When an F atom (bonded to C) of intact adsorbed CHF3 on clean (001)-oriented monoclinic HfO2 surface (adsorption density 0.95 nm⁻²) is calculated with r²SCAN on r²SCAN+rVV10 geometries (remark: the surface is metastable, as it has a lower form; a bond of the surface opens), the Bader charge of F (ground state) is -0.65 e, the Bader charge of F (with the core hole, counting its charge) is 0.09 e and the adsorbate's gain of Bader electrons with the core hole (which overstates the charge transfer) is 0.11. We ran r²SCAN on r²SCAN+rVV10 geometries on an F atom (in F5W; bonded to W, and to La of the surface) of the adsorbed product of the step O-H* + WF6 → O-WF5* + HF on hydroxyl-covered hexagonal La2O3(0001) bearing 10.0 OH groups per square nanometer (adsorption density 0.83 nm⁻²) (remark: one of several forms of this termination; the surface is metastable, as it has a lower form; the product may have lower forms) and found that its Bader charge of F (ground state) is -0.74 e. When an F atom (bonded to Si; one of 4 alike) of intact adsorbed SiF4 on hydroxylated wurtzite ZnO(0001) (5.6 bridging OH/nm²) (adsorption density 0.92 nm⁻²) is calculated with r²SCAN on r²SCAN+rVV10 geometries (remark: the slab has an unscreened polarization field; a bond of the surface opens), the Bader charge of F (ground state) is -0.84 e, the Bader charge of F (with the core hole, counting its charge) is 0.01 e, the adsorbate's gain of Bader electrons with the core hole (which overstates the charge transfer) is 0.14 and the range of the initial-state F 1s shifts over the like atoms (highest less lowest) is 0.20 eV. When an added fluorine atom in amorphous W4N (one simulation box, energy maximum along the lowest-barrier percolating route, surrounded by W at 2.03, 2.05 and 2.38 Å) is calculated with r2SCAN (remark: a learned potential made the glass), the Bader charge of F is -0.81 e, the rough partial volume of F is 13.7 Å³ and the largest displacement of a host atom (one of W) is 0.75 Å. We ran r2SCAN on F(i) in V2N [P-31m, No. 162] (lowest-energy site, F coordinated by 6 V and 8 N) and found that its Bader charge of F is -0.86 e and its Bader volume of F is 8.3 Å³. When an F atom (bonded to C; F-C 1.34 Å; one of 2 alike) of intact adsorbed hexafluorobutadiene on clean Ge(100)-p(2×2) with buckled dimers (adsorption density 0.78 nm⁻²) is calculated with r²SCAN on r²SCAN+rVV10 geometries, the Bader charge of F (ground state) is -0.66 e, the Bader charge of F (with the core hole, counting its charge) is 0.05 e and the adsorbate's gain of Bader electrons with the core hole (which overstates the charge transfer) is 0.28.